## low-density amorphous structure of InGaZnO4 at 4.75 grams per cubic centimetre, O atom (bonded to 2 In and 1 Ga; to 3 In and 1 Ga without the defect; 2.69 Å from the defect) at an O vacancy holding two H (charge 0; as two H on metals; the missing O was bonded to 2 In and 1 Ga; nearest metals Ga at 1.9 Å, In at 2.3 Å, In at 2.3 Å, In at 3.5 Å and Zn at 4.0 Å)
HSE06 on r2SCAN geometries results
remark: such values missed their lab check; a learned potential made the glass
¹⁷O NMR quadrupolar coupling parameter C_Q: 4.58 MHz

## amorphous SiO2 with 4.1×10¹⁴ OH/cm², reaction O-H* + SiMe3Cl → O-SiMe2Cl* + CH4 (first ligand exchange), 1.45 nm² cell
transition-state theory on ωB97M-V//r2SCAN+rVV10 results
remark: r2SCAN+rVV10 missed its lab check on barriers; one patch of a glass that a learned potential made
base-10 logarithm of the per-site rate (s⁻¹, per free site) of barrier crossing from the gas at 1 Torr and 100 °C: -16.9
base-10 logarithm of the per-site rate (s⁻¹, per free site) of barrier crossing from the gas at 1 Torr and 200 °C: -13.2
base-10 logarithm of the per-site rate (s⁻¹, per free site) of barrier crossing from the gas at 1 Torr and 300 °C: -10.9
base-10 logarithm of the per-site rate (s⁻¹, per free site) of barrier crossing from the gas at 1 Torr and 400 °C: -9.2
lg(k/s⁻¹), adsorbed state → TS, at 100 °C: -16.5
lg(k/s⁻¹), adsorbed state → TS, at 200 °C: -10.6